{"compound": "reaction Ni(tmeda)Cl2* → Ni(CH3N(CH2)CH2CH2N(CH3)CH3)Cl2* + H* on Al/Ni-terminated NiAl(110) precovered with 6.1 Cl per nm²", "system": "1.64 nm² cell, tmeda: tetramethylethylenediamine", "method": "harmonic transition-state theory on r²SCAN+rVV10//rev-vdW-DF2", "remark": "the same calculation in rev-vdW-DF2 missed its lab check on clean surfaces' barriers; the search may have missed a lower arrangement of the layer; the barrier may be too low, as DFT didn't follow the whole path; any barrier to entering the layer is left out; may be too fast, as any rise to the separated fragments isn't counted; may be bound too weakly, as this method favours another spin", "log10 of the reaction probability per collision from the gas (300 °C, if the layer doesn't block it)": -1.1}
{"compound": "HI adsorbed on the Mo(321) surface", "method": "rev-vdW-DF2", "shortest bond from adsorbate I to surface Mo [Å]": 2.86, "I-H bond length within the adsorbate [Å]": 1.73}